Within RPBE//r2SCAN+rVV10, the etch step *Ga + *OH + HF(g) + HF(g) → *Ga-F + HF(g) + H2O(g) (HF turning OH into H2O, with a second HF as the proton's relay) on (0001) surface of GaN with three quarters of the topmost gallium atoms capped by OH and the remainder by H$_{2}$O (1.05 nm² supercell) (remark: not checked against measurements; a higher saddle may lie on the way; the polar slab has an unscreened field; the saddle covers only a later part of the step; the saddle may be that of another motion; the surface is metastable, as it has a lower form) is found to have an energy barrier referenced to an intermediate of 0.71 eV, a ΔE$_{TS}$ (relative to the separated reactants) of -0.12 eV and a highest overall barrier between any state and a later state, with the desorption step counted of 0.71 eV. A Zn atom (bonded to 4 O at 1.90 to 2.09 Å) (the higher in coupling of 2 such) in amorphous Ga-Zn oxide (Ga:Zn = 1:5) (defect-free, quenched sample 5) was studied in HSE06 on r2SCAN geometries (remark: such values missed their lab check; a learned potential made the glass), where its zinc-67 quadrupolar coupling C_Q equals -19.0 MHz. Within ωB97M-V/SMD//B3LYP-D4, the first intermediate in the aqueous cleavage of the Si-Si bond of SiH(SiH3)(OH)-SiH3 (a cluster model of silicon) by water (helped by NH3) (3 further explicit waters, etchant at 1 mol/L, associative path; at this point: adduct) is found to have a Si-Si Wiberg bond order (bond to the leaving group) of 0.94, an intrinsic atomic orbital (IAO) charge on the Si center of 0.72 e and an IAO-derived partial atomic charge on the Si being displaced of 0.33 e. Within r²SCAN, an O atom (bonded to 3 In; 2.95 Å from the defect) at interstitial H (charge -1; as a hydroxyl; nearest metals In at 2.5 Å, In at 2.6 Å, In at 2.8 Å, In at 2.9 Å and In at 3.0 Å) in amorphous-phase In$_{2}$O$_{3}$ (remark: such values missed their lab check; a learned potential made the glass; it may ionize in a larger cell; metals trap two of the electrons, and in HSE06 such forms are almost never as stable as charge +1; includes a lasting rearrangement of the glass; the sign means little, as η is near 1) is found to have an oxygen-17 quadrupolar coupling C_Q of 3.58 MHz and a η (EFG) of 0.95.